At the ωB97M-V/SMD//B3LYP-D4 level, the fourth transition state in the aqueous cleavage of the Si-O bond of Si(OSiH3)F2-OSiH3 (a cluster model of SiO2) by NH3 (3 further explicit waters, etchant at 1 mol/L, associative path; at this point: Si-O breaks) shows a Si-O WBO (bond to leaving group) of 0.07, a central Si atomic charge (IAO) of 1.94 e and an IAO charge on the leaving O of -0.91 e.
At the ωB97M-V/SMD//B3LYP-D4 level, the second transition state in the aqueous cleavage of the Si-O bond of Si(OPO(OH)2)(OSiH3)2-OSiH3 (a cluster model of SiO2) by HF with H3O⁺ (3 further explicit waters, etchant at 1 mol/L, its parts already together, associative path; at this point: H transfer) shows a Si-O WBO (bond to leaving group) of 0.45, a central Si atomic charge (IAO) of 1.92 e and an IAO charge on the leaving O of -0.90 e.
At the ωB97M-V/SMD//B3LYP-D4 level, the fourth transition state in the aqueous cleavage of the Si-O bond of SiF3-OGe(OH)3 (a cluster model of SiGe's oxide) by water (helped by H3PO4) (3 further explicit waters, etchant at 1 mol/L, associative path; at this point: H transfer) shows a Si-O WBO (bond to leaving group) of 0.67, a central Si atomic charge (IAO) of 2.02 e and an IAO charge on the leaving O of -0.97 e.
According to ωB97M-V/SMD//B3LYP-D4, the second TS of aqueous Si–O bond scission by the HF/H3O⁺ pair in Si(OSiH3)(OH)2-OSiH3 (a molecular model of SiO2) (3 further explicit waters, etchant at 1 mol/L, its parts already together, associative path; at this point: H transfer) has a Si-O WBO (bond to leaving group) of 0.68, a central Si atomic charge (IAO) of 1.93 e and an IAO charge on the leaving O of -1.01 e.
At the ωB97M-V/SMD//B3LYP-D4 level, the second intermediate in the aqueous cleavage of the Si-O bond of SiF3-OGe(OH)3 (a cluster model of SiGe's oxide) by water (3 further explicit waters, in pure water, associative path; at this point: adduct) shows a Si-O WBO (bond to leaving group) of 0.68, a central Si atomic charge (IAO) of 1.99 e and an IAO charge on the leaving O of -0.97 e.
At the ωB97M-V/SMD//B3LYP-D4 level, the first transition state in the aqueous cleavage of the Si-O bond of Si(OCH3)2(CH2OC(O)(C(CH3)(=CH2)))-OCH3 by OH⁻ (3 further explicit waters, etchant at 1 mol/L, associative path; at this point: Si-O forms) shows a Si-O WBO (bond to leaving group) of 0.71, a central Si atomic charge (IAO) of 1.76 e, an IAO charge on the leaving O of -0.76 e and a Wiberg bond index of the forming Si–O bond of 0.13.
At the ωB97M-V/SMD//B3LYP-D4 level, the second transition state in the aqueous cleavage of the Si-O bond of Si(OSi(OH)3)(OH)2-OSi(OH)3 (a cluster model of SiO2) by HF with H3O⁺ (3 further explicit waters, etchant at 1 mol/L, its parts already together, associative path; at this point: H transfer) shows a Si-O WBO (bond to leaving group) of 0.66, a central Si atomic charge (IAO) of 1.93 e and an IAO charge on the leaving O of -1.02 e.
According to ωB97M-V/SMD//B3LYP-D4, the fourth transition state in the aqueous cleavage of the Si-O bond of Si(OH)F2-OSi(OH)3 (a cluster model of SiO2) by acid hydrolysis with H3O⁺ (3 further explicit waters, etchant at 1 mol/L, associative path; at this point: Si-O breaks) has a Si-O WBO (bond to leaving group) of 0.23, a central Si atomic charge (IAO) of 2.02 e and an IAO charge on the leaving O of -0.89 e.
At the ωB97M-V/SMD//B3LYP-D4 level, the first transition state in the aqueous cleavage of the Si-O bond of SiF3-OSi(OH)3 (a cluster model of SiO2) by HF with HCl (3 further explicit waters, etchant at 1 mol/L, its parts already together, associative path; at this point: Si-F forms and H transfer) shows a Si-O WBO (bond to leaving group) of 0.75, a central Si atomic charge (IAO) of 2.10 e, an IAO charge on the leaving O of -1.02 e and a Wiberg bond index of the forming Si–F bond of 0.20.
At the ωB97M-V/SMD//B3LYP-D4 level, the first intermediate on the reaction profile for Si-O bond breaking in water with HF as the etchant (SiO2 represented by the Si(OH)2F-OSiH3 cluster) (3 further explicit waters, etchant at 1 mol/L, associative path; at this point: adduct) shows a Si-O WBO (bond to leaving group) of 0.68, a central Si atomic charge (IAO) of 1.95 e and an IAO charge on the leaving O of -1.02 e.
At the ωB97M-V/SMD//B3LYP-D4 level, the first transition state in the aqueous cleavage of the Si-O bond of Si(OH)2-O in the ring Si(OH)2O(Si(OH)2O)3 (a cluster model of SiO2) by water (3 further explicit waters, in pure water, associative path; at this point: Si-O forms) shows a Si-O WBO (bond to leaving group) of 0.64, a central Si atomic charge (IAO) of 1.92 e, an IAO charge on the leaving O of -1.02 e and a Wiberg bond index of the forming Si–O bond of 0.20.
According to ωB97M-V/SMD//B3LYP-D4, the second transition state in the aqueous cleavage of the Si-O bond of Si(C2H5)(OH)2-OSiH3 (a cluster model of a low-k film or a silane's monolayer) by acid hydrolysis with H3O⁺ (3 further explicit waters, etchant at 1 mol/L, associative path; at this point: Si-O breaks and H transfer) has a Si-O WBO (bond to leaving group) of 0.26, a central Si atomic charge (IAO) of 1.79 e and an IAO charge on the leaving O of -0.85 e.
According to ωB97M-V/SMD//B3LYP-D4, the third transition state in the aqueous cleavage of the Si-O bond of SiF3-OSi(OSiH3)3 (a cluster model of SiO2) by F⁻ (3 further explicit waters, etchant at 1 mol/L, associative path; at this point: 3 H transfers) has a Si-O WBO (bond to leaving group) of 0.46, a central Si atomic charge (IAO) of 1.96 e and an IAO charge on the leaving O of -0.98 e.
At the ωB97M-V/SMD//B3LYP-D4 level, the first intermediate in the aqueous cleavage of the Si-O bond of Si(CH2NH2)(OH)2-OSiH3 (a cluster model of a low-k film or a silane's monolayer) by water (helped by H3PO4) (3 further explicit waters, etchant at 1 mol/L, associative path; at this point: adduct) shows a Si-O WBO (bond to leaving group) of 0.61, a central Si atomic charge (IAO) of 1.79 e and an IAO charge on the leaving O of -1.03 e.
At the ωB97M-V/SMD//B3LYP-D4 level, the aqueous Si–O cleavage intermediate of Si(OSiH3)2Cl-OSiH3 (cluster model for SiO2) with F⁻ as the attacking species (3 further explicit waters, etchant at 1 mol/L, associative path; at this point: adduct) shows a Si-O WBO (bond to leaving group) of 0.72, a central Si atomic charge (IAO) of 1.82 e, an IAO charge on the leaving O of -1.01 e and a Si-F Wiberg bond order (new bond) of 0.47.
According to ωB97M-V/SMD//B3LYP-D4, the second transition state in the aqueous cleavage of the Si-O bond of Si(OH)2-O in the ring Si(OH)2O(Si(OH)2O) (a cluster model of strained SiO2) by H3PO4 (3 further explicit waters, etchant at 1 mol/L, associative path; at this point: H transfer) has a Si-O WBO (bond to leaving group) of 0.46, a central Si atomic charge (IAO) of 1.89 e and an IAO charge on the leaving O of -1.03 e.
According to ωB97M-V/SMD//B3LYP-D4, the intermediate in the aqueous cleavage of the Si-O bond of SiH2(OH)-OSiH3 (a cluster model of hydrogen silsesquioxane) by H3PO4 (3 further explicit waters, etchant at 1 mol/L, associative path; at this point: adduct) has a Si-O WBO (bond to leaving group) of 0.65, a central Si atomic charge (IAO) of 1.35 e and an IAO charge on the leaving O of -1.01 e.
At the ωB97M-V/SMD//B3LYP-D4 level, TS2 of the aqueous SiF3-OSi(OH)3 + H2O reaction assisted by H2SO4 (Si–O cleavage, cluster model of SiO2) (3 further explicit waters, etchant at 1 mol/L, its parts already together, associative path; at this point: 2 H transfers) shows a Si-O WBO (bond to leaving group) of 0.70, a central Si atomic charge (IAO) of 2.05 e and an IAO charge on the leaving O of -1.02 e.
According to ωB97M-V/SMD//B3LYP-D4, the first intermediate in the aqueous cleavage of the Si-O bond of Si(OH)3-OGa(OH)2(H2O) (a cluster model of a silicate of Ga) by water (helped by H3PO4) (3 further explicit waters, etchant at 1 mol/L, associative path; at this point: adduct) has a Si-O WBO (bond to leaving group) of 0.72, a central Si atomic charge (IAO) of 1.88 e and an IAO charge on the leaving O of -0.99 e.
According to ωB97M-V/SMD//B3LYP-D4, the first intermediate in the aqueous cleavage of the Si-O bond of SiF3-OSiH3 (a cluster model of SiO2) by HF with H3PO4 (3 further explicit waters, etchant at 1 mol/L, its parts already together, associative path; at this point: adduct) has a Si-O WBO (bond to leaving group) of 0.67, a central Si atomic charge (IAO) of 2.05 e and an IAO charge on the leaving O of -1.00 e.
According to ωB97M-V/SMD//B3LYP-D4, the intermediate in the aqueous cleavage of the Si-O bond of Si(OSiH3)2F-OSiH3 (a cluster model of SiO2) by acid hydrolysis with H3O⁺ (3 further explicit waters, etchant at 1 mol/L, associative path; at this point: adduct) has a Si-O WBO (bond to leaving group) of 0.72, a central Si atomic charge (IAO) of 1.92 e and an IAO charge on the leaving O of -1.01 e.
According to ωB97M-V/SMD//B3LYP-D4, TS2 for cleavage of the Si–O bond of the SiO2 model cluster Si(OSiH3)(OH)2-OSiH3 by H3PO4 in water (3 further explicit waters, etchant at 1 mol/L, associative path; at this point: H transfer) has a Si-O WBO (bond to leaving group) of 0.46, a central Si atomic charge (IAO) of 1.87 e and an IAO charge on the leaving O of -0.92 e.
According to ωB97M-V/SMD//B3LYP-D4, the second intermediate in the aqueous cleavage of the Si-O bond of SiF3-OSiF3 (a cluster model of SiO2) by acid hydrolysis with H3O⁺ (3 further explicit waters, etchant at 1 mol/L, associative path; at this point: adduct) has a Si-O WBO (bond to leaving group) of 0.62, a central Si atomic charge (IAO) of 2.04 e and an IAO charge on the leaving O of -1.02 e.
At the ωB97M-V/SMD//B3LYP-D4 level, the second transition state in the aqueous cleavage of the Si-O bond of Si(OH)3-OGe(OH)3 (a cluster model of SiGe's oxide) by water (helped by H3PO4) (3 further explicit waters, etchant at 1 mol/L, associative path; at this point: 2 H transfers) shows a Si-O WBO (bond to leaving group) of 0.50, a central Si atomic charge (IAO) of 1.86 e and an IAO charge on the leaving O of -0.94 e.
At the ωB97M-V/SMD//B3LYP-D4 level, the first saddle point along the reaction coordinate for Si–O cleavage by H2F3⁻ in water (SiO2 modeled as a Si(OH)2F-OSiH3 cluster) (3 further explicit waters, etchant at 1 mol/L, associative path; at this point: Si-F forms) shows a Si-O WBO (bond to leaving group) of 0.72, a central Si atomic charge (IAO) of 1.96 e, an IAO charge on the leaving O of -1.02 e and a Wiberg bond index of the forming Si–F bond of 0.18.
According to ωB97M-V/SMD//B3LYP-D4, the first intermediate in the aqueous cleavage of the Si-O bond of Si(OSiH3)2(CH3)-OSiH3 (a cluster model of a low-k organosilicate) by HF with H3PO4 (3 further explicit waters, etchant at 1 mol/L, its parts already together, associative path; at this point: adduct) has a Si-O WBO (bond to leaving group) of 0.51, a central Si atomic charge (IAO) of 1.78 e, an IAO charge on the leaving O of -0.99 e and a Si-F Wiberg bond order (new bond) of 0.39.
At the ωB97M-V/SMD//B3LYP-D4 level, the first transition state in the aqueous cleavage of the Si-O bond of Si(OH)3-OGe(OH)3 (a cluster model of SiGe's oxide) by H3PO4 (3 further explicit waters, etchant at 1 mol/L, associative path; at this point: Si-O forms) shows a Si-O WBO (bond to leaving group) of 0.68, a central Si atomic charge (IAO) of 1.89 e, an IAO charge on the leaving O of -0.97 e and a Wiberg bond index of the forming Si–O bond of 0.27.
At the ωB97M-V/SMD//B3LYP-D4 level, the first transition state in the aqueous cleavage of the Si-O bond of Si(OH)2-O in the ring Si(OH)2O(SiH2O)4 (a cluster model of SiO2) by OH⁻ (3 further explicit waters, etchant at 1 mol/L, associative path; at this point: Si-O forms and H transfer) shows a Si-O WBO (bond to leaving group) of 0.68, a central Si atomic charge (IAO) of 1.88 e, an IAO charge on the leaving O of -1.01 e and a Wiberg bond index of the forming Si–O bond of 0.21.
At the ωB97M-V/SMD//B3LYP-D4 level, the second intermediate in the aqueous cleavage of the Si-O bond of Si(CH3)(OH)2-OH (a cluster model of a low-k organosilicate) by HF2⁻ (3 further explicit waters, etchant at 1 mol/L, associative path; at this point: adduct) shows a Si-O WBO (bond to leaving group) of 0.68, a central Si atomic charge (IAO) of 1.83 e, an IAO charge on the leaving O of -0.89 e and a Si-F Wiberg bond order (new bond) of 0.49.
At the ωB97M-V/SMD//B3LYP-D4 level, the SiO2 model cluster Si(OH)3-OSiH3 at the first transition state of its silicon–oxygen bond cleavage by HF in aqueous medium (2 further explicit waters, etchant at 1 mol/L, associative path; at this point: Si-F forms and 2 H transfers) shows a Si-O WBO (bond to leaving group) of 0.64, a central Si atomic charge (IAO) of 1.91 e, an IAO charge on the leaving O of -1.04 e and a Wiberg bond index of the forming Si–F bond of 0.24.
According to ωB97M-V/SMD//B3LYP-D4, the first intermediate in the aqueous cleavage of the Si-O bond of SiH2(OH)-OSiH3 (a cluster model of hydrogen silsesquioxane) by HF with H3O⁺ (3 further explicit waters, etchant at 1 mol/L, its parts already together, associative path; at this point: adduct) has a Si-O WBO (bond to leaving group) of 0.65, a central Si atomic charge (IAO) of 1.40 e, an IAO charge on the leaving O of -0.99 e and a Si-F Wiberg bond order (new bond) of 0.50.
According to ωB97M-V/SMD//B3LYP-D4, the second transition state in the aqueous cleavage of the Si-O bond of Si(OH)3-OSn(OH)3 (a cluster model of a silicate of Sn) by water (3 further explicit waters, in pure water, associative path; at this point: Si-O breaks) has a Si-O WBO (bond to leaving group) of 0.23, a central Si atomic charge (IAO) of 1.90 e and an IAO charge on the leaving O of -0.87 e.